Calculated properties

Calculations on Ga on Ge's site in cristobalite-like GeSe2 (space group I-42d) (with the pure elements as reservoirs) with HSE (remark: not checked against measurements) yield a defect formation energy ΔHD,q (q = +1, EF = EV) of -0.18 eV.
Calculations on the band of the N-H stretch of hydrogen-bonded NH bonded to two Si (one mode per cell) at the reacting site after the step Ru(chd)(CO)3 → Ru(chd)(CO)2* + CO (chd = 1,3-cyclohexadiene) on β-Si3N4(0001) with 6.0 NH2 and 6.0 NH per nm² (1.5 nm² cell) with rev-vdW-DF2 (remark: the product may have lower forms) yield a mean bond distance of the stretching bonds of 1.023 Å.
With r2SCAN + harmonic transition-state theory, we obtain for interstitial chlorine diffusion in hexagonal MoP (space group P-6m2) (kick-out path with Cl replacing lattice P, fastest axis [001]) (remark: not checked against measurements; the small cell strains the saddle, raising its energy; one saddle of the network is mostly a move of host atoms, with an assumed prefactor; most of the impurity would be trapped at vacancies, so a measured diffusivity would be lower; reaching this path from the most stable site may cost more) a common logarithm of the diffusion constant in m² s⁻¹ at 100 °C of -41.5, a common logarithm of the diffusion constant in m² s⁻¹ at 400 °C of -25.5, a common logarithm of the diffusion constant in m² s⁻¹ at 800 °C of -18.0, an activation energy for diffusion from the Arrhenius slope at 400 °C of 2.67 eV and a log₁₀ of the diffusivity prefactor in m²/s at 400 °C of -5.5.
Calculations on Mg/W co-doped zinc-blende GaN (6.25% Mg and 2.08% W, as fractions of cation sites) (stress-free, Ga44Mg3WN48 SQS supercell, one configuration) with r²SCAN (remark: the same calculation in HSE06 missed its lab check) yield a calculated electronic band gap (counting any defect levels) of 2.06 eV.
With r²SCAN, we obtain for vanadium (V, which isn't a vacancy) on Ti's site in Pb2ZrTiO6 (space group R3m) a Bader charge on V for defect charge state q = +1 of 2.37 e, a Bader charge on V for defect charge state q = 0 of 2.19 e, a Bader charge on V for defect charge state q = -1 of 1.96 e and a Bader charge on V for defect charge state q = -2 of 1.72 e.
With HISS, we obtain for a substitutional tantalum impurity at the hafnium site (TaHf) in HfZrO4 (space group Pc) (N↑ − N↓ equivalent to 1 μB at q = 0 and 2 μB at q = -1) (remark: the host also self-traps holes; such values missed their lab check) a vertical emission energy for radiative capture of a hole by the defect in charge state -1 of 4.80 eV.
With harmonic transition-state theory on r2SCAN+rVV10//rev-vdW-DF2, we obtain for Mo(CO)6* → Mo(CO)5* + CO* on the Mo/N-terminated β-Mo2N(001) surface (remark: the same calculation in rev-vdW-DF2 missed its lab check on barriers; only an estimate, as no saddle converged) a lg(k_fwd/s⁻¹) at 200 °C of 8.7, a lg(k_fwd/s⁻¹) at 300 °C of 9.4, a lg(k_fwd/s⁻¹) at 400 °C of 10.0, a log10(k_rev/s⁻¹) at 300 °C, per site at unit coverages of -4.7 and a log10 γ at 300 °C, γ = reaction probability per gas-surface collision of 0.0.
Calculations on polar o-HfO2 with 12.5% of the cations replaced by Tb and 3.12% of the O sites left vacant as compensation (stress-free, single Hf28Tb4O62 special quasirandom structure, collective polarization reversal through the Pbcm intermediate with oxygen crossing the cation planes) with r2SCAN+rVV10 (remark: 4f levels left out) yield a volume per cation site (TS) of 33.45 Å3 and a calculated electronic band gap (at the transition state) of 3.78 eV.
Calculations on the reaction SiH3CH3(g) → SiH2CH3* + H* (dissociative adsorption) at two neighbouring atoms of a step's edge (bare C and bare C) on 4H-SiC(0001) with single-bilayer steps and hydrogen passivation everywhere but the reaction site (2.62 nm² slab cell) with RPBE//r2SCAN+rVV10 (remark: not checked against measurements) yield a binding energy before reaction (negative if bound) of 0.16 eV and a reaction energy relative to the separated reactants of -2.93 eV.
Calculations on a vacancy of Zr in ZrSiO4 (space group I41/amd) (charge -1, spin 1/2, about C1 symmetry, nucleus: O with 1 Si at 1.70 Å and 1 Zr at 2.38 Å, with the most spin) with PBEsol on HSE06 geometries (remark: this charge is never the stable one; the state is in doubt) yield an isotropic hyperfine interaction with the oxygen-17 nucleus of -17.9 MHz, an A_dip(¹⁷O) (A∥ = A_iso + 2A_dip) of -90.9 MHz, a ¹⁷O nuclear quadrupole coupling e²Qq/h of -9.38 MHz and a net spin within the atom's Voronoi cell of 0.624 electrons.
With r2SCAN molecular dynamics, we obtain for the recoil ejection of OH from the surface of amorphous HfO2 slab, bare before 2.5 HF per nm² were added (single trajectory, recoil energy 8.592 eV, whole OH group kicked along the outward surface normal, 3 O–Hf bonds to the surface, group's O atom 1.76 Å below the topmost atom, 1.19 nm² cell, 0 K) (remark: a learned potential made the glass) an upward displacement of the OH after 5.58 fs of 0.54 Å, an upward displacement of the OH after 11.76 fs of 1.06 Å, an upward displacement of the OH after 19.24 fs of 1.58 Å, an upward displacement of the OH after 27.98 fs of 2.08 Å, an upward displacement of the OH after 36.98 fs of 2.50 Å and an upward displacement of the OH after 48.85 fs of 3.00 Å.
With G0W0@ωB97X-D3(BJ)//ωB97X-D3(BJ), we obtain for gaseous SiF2Br (name: bromodifluorosilyl radical) (remark: not checked against measurements) an IE of occupied level 13, numbered from the top with degenerate levels merged of 37.8 eV and an IE of occupied level 14, numbered from the top with degenerate levels merged of 38.3 eV.
With RPBE//rev-vdW-DF2, we obtain for CH3CHCH2 adsorbed on Al-terminated D023-ZrAl3(110) (remark: the same calculation in rev-vdW-DF2 missed its lab check) a binding energy to the surface (negative if bound) of -0.33 eV and a formation energy relative to CH4(g) and H2(g) of 2.70 eV.
Calculations on an indium–oxygen divacancy (VIn–VO) in bixbyite In2O3 (space group Ia-3) (6-coordinate In site, mean In–O bond length 2.19 Å, spin-only moments 1 μB (charge +2) and 0 μB (charge +1)) with r2SCAN + one-dimensional multiphonon theory with HSE06 coupling (remark: one charge is never the lowest (negative U); a lower electronic state was found; other routes probably dominate; such values missed their lab check badly, and real capture can be far faster) yield a direct multiphonon electron capture cross-section at 300 K, charge state +2 of 2.9e-17 cm².
With r2SCAN molecular dynamics, we obtain for the recoil ejection of TiO from the surface of initially bare TiN(100), with N replaced by 2 O at 11.2 per nm² (recoil of 11.08 eV along the outward normal given to the entire TiO group with the ligands it shares with neighbours, 4 Ti–O and 2 O–Ti surface bonds, Ti 0.44 Å beneath the top atom, cell area 0.71 nm², 0 K, one trajectory) an upward displacement of the TiO after 9.19 fs of 0.52 Å, an upward displacement of the TiO after 19.46 fs of 1.05 Å, an upward displacement of the TiO after 30.88 fs of 1.56 Å, an upward displacement of the TiO after 44.63 fs of 2.07 Å, an upward displacement of the TiO after 61.09 fs of 2.55 Å and an upward displacement of the TiO after 83.55 fs of 3.05 Å.
With RPBE + harmonic transition-state theory on rescaled rev-vdW-DF2 geometries and vibrations, we obtain for outward hopping of N atoms at the RuAl(110) surface with Al/Ru termination (nitrogen at 1.3 atoms per nm², moving from its lowest energy minimum at depths of 2.15 to 4.3 Å to its lowest at depths up to 2.15 Å) (remark: not checked against measurements) a log₁₀[k(200 °C)/s⁻¹] of -0.1, a log₁₀[k(300 °C)/s⁻¹] of 2.2 and a log₁₀[k(400 °C)/s⁻¹] of 3.9.
Calculations on TS2 of the H2O2-mediated Hf-O bond cleavage in water for the HfO2 model cluster Hf(OH)F2-OHf(OH)3, with no O-O cleavage in H2O2 (3 further explicit waters, etchant at 1 mol/L, a path on which the metal first binds the new group; at this point: H transfer) with B3LYP-D4/C-PCM yield a distance between the central Hf and the leaving O of 2.201 Å and an imaginary-mode frequency νi (magnitude) of 513 1/cm.
Calculations on tetragonal MgF2 (space group P4_2/mnm) (rutile-type, tension parallel to [100] (other stress components fully relaxed)) with GGA-PBEsol (remark: the same calculation in r2SCAN missed its lab check) yield an ideal strength in tension (first peak of the true stress vs. strain curve) of 15.1 GPa.
With PBEsol ΔSCF on r2SCAN geometries, we obtain for a substitutional fluorine impurity at the oxygen site neighboring a vacant oxygen site (FO–VO) in cubic Sc2O3 (space group Ia-3) (charge -3, atom: O with 4 Sc at 2.04 to 2.41 Å, 5.5 Å from the defect) (remark: such values missed their lab check) an O 1s core-level shift relative to the perfect crystal of -0.89 eV.
Calculations on the reaction Ir(CH2CHCHCH2)(Cp)* → Ir(CH2CHCHCH2)* + (Cp)* on Ir(111) precovered with 7.4 O per nm² (1.61 nm² cell) with optB88-vdW//rev-vdW-DF2 (remark: the same calculation in rev-vdW-DF2 missed its lab check on clean surfaces' barriers; DFT didn't follow the whole path; the clean surface's value is doubtful; it binds differently on the clean surface) yield a TS energy shift, covered minus clean surface, gas-referenced of 0.08 eV.
With r2SCAN+rVV10, we obtain for polar orthorhombic (Pca21) ZrO2 with Mg on 6.25% of the cation sites and Nb on 12.5% of the cation sites (stress-free, one quasi-random Zr26Nb4Mg2O64 cell, single domain, axis 1 the long one and 3 along the polarization as counted from fluorite) a clamped-ion term e33^(0) of 0.63 C m⁻², an e33^int of -2.41 C m⁻² and a C33 at fixed internal atomic coordinates of 426 GPa.
Calculations on Ni on La's site in hexagonal La2O3 (space group P-3m1) (charge +1, spin 2, about Cs symmetry, nucleus: O with 5 La at 2.67 to 2.81 Å and 4 O at 2.96 to 3.03 Å, 3.34 Å from the atom with the most spin) with r2SCAN on HSE06 geometries (remark: a lower, rearranged state exists; in a test radical the isotropic part was over 25% off the all-electron value) yield an isotropic hyperfine interaction with the oxygen-17 nucleus of -20.5 MHz and an A_dip(¹⁷O) (A∥ = A_iso + 2A_dip) of -27.3 MHz.
With HSE06+D3(BJ), we obtain for an unbroken Al-Sn bond near the interface between amorphous Al2O3 and SnO(001) (0.7 Å into the SnO from interface 1, total charge 0, reaction: Al-Sn + HCl → Al-Cl + H-Sn) (remark: one path at one site in one model; not checked against measurements) an initial-state energy, EIS, with the lone neutral site and HCl in the gas phase as the energy zero of -0.22 eV, a transition-state energy relative to the isolated neutral site and gas-phase HCl of 0.95 eV and an EFS relative to neutral site + HCl(g) of 0.13 eV.
Calculations on outward diffusion of O at the Ru(10-11) surface (the most weakly bound atom of an adsorbed layer of 10.6 O atoms/nm² (7 per cell), with the others left on the surface, from its most stable site 2.15 to 4.3 Å deep to that up to 2.15 Å deep) with r2SCAN+rVV10 + harmonic transition-state theory on rescaled rev-vdW-DF2 geometries and vibrations (remark: not checked against measurements) yield a log₁₀[k(200 °C)/s⁻¹] of -3.6, a log₁₀[k(300 °C)/s⁻¹] of -0.7 and a log₁₀[k(400 °C)/s⁻¹] of 1.4.
Calculations on 2H-WSe2 (space group P63/mmc) doped with 2.0×10²¹ cm⁻³ antimony occupying 6.25% of the selenium sites (bulk layered structure, periodically repeated neutral impurities, r2SCAN+rVV10 lattice of the pure host, spin-orbit coupling not included) with r2SCAN on r2SCAN+rVV10 geometries (remark: not checked against measurements) yield a number of free holes per dopant atom of 1.
Calculations on the reaction [Au(NH2OH)(H2O)]⁺(aq) ⇌ [Au(NH2OH)(OH)](aq) + H⁺(aq) (ligand, in any protonation state: hydroxylamine) with r2SCAN-D4/SMD//B3LYP-D4 with 12 explicit outer waters (remark: the same calculation in ωB97M-V/SMD missed its lab check; the method's mean absolute error on like measurements is 2.6 log units) yield a pK_a at 25 °C of 4.8.
Calculations on the band of the bend of CH bonded to two C and Ru (the 5th highest in wavenumber of 5 such; one mode per cell) at the reacting site after the step Si-H* + Ru(EtCp)(dmpd) → Si-Ru(EtCp)* + Hdmpd (dmpd = 2,4-dimethylpentadienyl) on hydrogen-terminated silicon (100)-(2×1) with one hydrogen atom at each end of every dimer (lateral cell size 1.2 nm²) with rev-vdW-DF2 (remark: the product may have lower forms) yield an ω_harm of 780 1/cm.
With HISS, we obtain for Al on Ga's site next to interstitial F in InGaZnO4 (space group P2/m) (with its cations ordered, net spin 3 μB at charge +2 and 2 μB at charge +1) (remark: the same atoms are lower as another defect; from an extrapolated curve; such barriers missed their lab check, and real ones can be far lower) a classical barrier for electron capture at charge state +2 (configuration-coordinate diagram) of 0.64 eV, a Marcus barrier for conduction-band electron capture by the +2 charge state of 0.75 eV and a Marcus barrier for hole capture in charge state +1 of 0.14 eV.
With detailed balance with unit sticking on r2SCAN+rVV10//rev-vdW-DF2, we obtain for NO adsorbed on Al-terminated Ni2Al3(10-11) (remark: the same calculation in rev-vdW-DF2 missed its lab check on binding energies) a log10 of the thermal desorption rate constant k_des in s⁻¹ at 200 °C of -29.0, a log10 of the thermal desorption rate constant k_des in s⁻¹ at 300 °C of -20.9 and a log10 of the thermal desorption rate constant k_des in s⁻¹ at 400 °C of -15.3.
With HSE06 on r2SCAN geometries, we obtain for an O atom (bonded to 1 Ga and 3 Zn; 3.71 Å from the defect) at an O vacancy with one H 4.8 Å away (charge -1; as H on metal; the missing O was bonded to 1 In and 2 Zn; the metals nearest to the vacant site are In at 1.4 Å, Zn at 2.0 Å, Zn at 2.5 Å, Zn at 3.1 Å and Zn at 3.3 Å) in amorphous In-Ga-Zn-O (In:Ga:Zn = 1:1:2) (remark: such values missed their lab check; a learned potential made the glass; metals trap two of the electrons, and in HSE06 such forms are almost never as stable as charge +1) a NQCC C_Q for ¹⁷O of -2.24 MHz.
With PBEsol on r2SCAN geometries, we obtain for Ag_i in amorphous InGaZnO4 (charge q = +2, average of all cells) (remark: not checked against measurements; a learned potential made the glass) an overall barrier to travel 10 Å from the most stable position of 2.15 eV.
Calculations on a N3≡Ga• dangling bond near the Al2SiO5/GaN(0001) interface (0.9 Å into the GaN from interface 1, the Ga face, (0001), of GaN against Al2SiO5, total charge 0, reaction: among the atoms of Ga• + H2, a step that breaks H-H and forms Ga-H) with r2SCAN+rVV10 (remark: one path at one site in one model; a more direct path may be much lower; not checked against measurements) yield an activation barrier in the forward direction of 0.60 eV.